DFT results

Molybdenum-site aluminum (Al(Mo)) in a sheet of MoTe2 (1 in 12) was studied in r²SCAN, where its cell parameter a equals 3.590 Å, its thickness d from the bottommost to the topmost atom equals 3.651 Å, its mean dopant-site bond length (CN = 6) equals 2.793 Å and its relative change in area per atom equals 1.577 %.